According to HSE06, the (010) surface of CdZn4S5 (Imm2) (t_film = 9.6 Å) has a CBM depth below vacuum of 3.45 eV.
According to r2SCAN, a slab cut parallel to the (11-20) plane of Ga3AlPSb3 (ca. 8 Å thick, in the ordered crystal's own setting, outermost Sb sites occupied by As) has a CBM depth below vacuum of 3.95 eV.